DFT results

When ordered Cs0.5K0.5HO (P1) is calculated with GGA-PBEsol (remark: doubtful: the cell and its end members may not have kept one structure), the energy relative to the composition-weighted average of CsHO and KHO in their Cmc21 forms is 22.63 meV per atom.